Computed values

According to PBE0@PBE, polar orthorhombic ZrO₂ has a calculated E_g of 6.60 eV. Experimentally, ZrO2 (phase not stated) has a band gap of 5.8 eV (indirect).
At the PBEsol level, Ti₂CGe MAX phase (No. 194) (remark: doubtful) shows a DOS within ~0.2 eV of E_F of 0.392 states/eV per atom.
According to PBE, RhCo4Ni (Cm) has a net magnetic moment μ of 1.35 μB/atom.
According to HSE06@PBE, Si₂GeO₆ (No. 5) has a calculated E_g of 6.47 eV.
At the PBE level, ordered WS₁.₇₅Se₀.₂₅ (No. 8) shows a hole effective mass (harmonic mean over directions) of 0.649 m_e.
At the PBE+D3 level, SnAg₂Li (No. 131) (remark: doubtful: it includes the strain energy of another functional's geometry) shows an E_f of -0.12 eV per atom.
According to PET-OMat-S (machine-learned potential), TaZn2 (Fd-3m) has a volume per atom of 15.0 Å³ per atom.
According to PET-OMat-S (machine-learned potential), Ni₃Pt₄CoSi₈ (No. 6) has a G_VRH of 70.28 GPa, a Young's modulus (Voigt–Reuss–Hill average) of 185.4 GPa, a Poisson's ratio (Voigt–Reuss–Hill average) of 0.319, a longitudinal sound velocity v_l (polycrystalline) of 5.298 km s⁻¹, a shear sound speed (polycrystalline) of 2.732 km s⁻¹ and a Debye temperature from elastic wave velocities of 380.9 K.
According to r2SCAN+rVV10, WReSe4 (P-6m2) has a spin polarisation in the vicinity of the Fermi level of 74.50 % and a largest local magnetic moment (spin contribution) of 0.886 Bohr magnetons.
According to rev-vdW-DF2, Sn₃ZnO₄ (No. 99) (at 0.5 GPa) (remark: doubtful) has an electron effective mass m* of 0.55 m_e.
At the r2SCAN level, a sheet of CdBrI (+0.8% biaxial strain in its plane) shows a ΔE vs. the undeformed cell of 0.720 meV per atom and a mean in-plane 2D stress (positive = tensile) of 0.301 N/m.
At the PBEsol level, LaKTe₂ (No. 166) (remark: without LO-TO splitting) shows a highest optical phonon frequency at Γ of 146 1/cm.
According to PBE, Fe3Ni2 (P4/mmm) (+0.75% biaxial strain in the (100) plane) has a unit-cell edge length c of 18.39 Å, a ρ of 8.201 g/cc, an average distance from each atom to its closest neighbor of 2.491 Å, a shortest Ni–neighbor distance in the first coordination shell of 2.491 Å, a longest Ni–neighbour distance in the first coordination sphere of 2.534 Å and a strain component in the direction normal to (100) of -0.361 %.
At the SevenNet-0 (machine-learned potential) level, NiPt₃Ge₂Si₂ (No. 6) shows a G_VRH of 25.37 GPa and a Young's modulus (Voigt–Reuss–Hill average) of 71.90 GPa.
According to r2SCAN, Ga2NAs (P3m1) (on the lattice of Ga2NP) has a calculated E_g of 0.00 eV.
At the MACE-MPA-0 (machine-learned potential) level, Hf4Zr2C3N3 (Cm) shows a wavenumber of the lowest-lying optical phonon at the Brillouin zone centre (negative if imaginary) of 91.59 1/cm.